First-principles data

According to r²SCAN, Ba₂Fe₂Si₂C in C2/m has a volume of 21.6 Å³ per atom.
According to r²SCAN, Zr₂Ni₂Al in P4/mbm has a field gradient Vzz (Zr) of 4.29 ×10²¹ V/m², a field gradient's asymmetry (Zr) of 0.55, a quadrupole coupling size (Zr) of 18.2 MHz, a highest NQR line (Zr) of 5.20 MHz, a field gradient Vzz (Ni) of 7.02 ×10²¹ V/m² and a field gradient's asymmetry (Ni) of 0.10.
At the r²SCAN+rVV10 level, Y₈As₃PSe₃ in R3̄m shows an absorption of a small sphere in water (400 to 700 nm) of 15 μm²/μm³ and an absorption of a small sphere in water (700 to 1350 nm) of 17 μm²/μm³.
According to r²SCAN, LiDyGe in P-62m has a permittivity at 633 nm (ε1) of 12 and a permittivity at 633 nm (ε2) of 22.